First-principles data

formula & space group & case & method & length of lattice vector a [Å] & b [Å] & cell length c [Å] & density [g cm⁻³] & average nearest-neighbor distance [Å] & smallest first-neighbour distance of selenium [Å] \\
\hline
ordered Sn0.5Ge0.5Se & Cmc2_1 & +1.6% biaxial strain in the (100) plane & rev-vdW-DF2 & 5.849 & 5.989 & 12.08 & 5.481 & 2.685 & 2.608 \\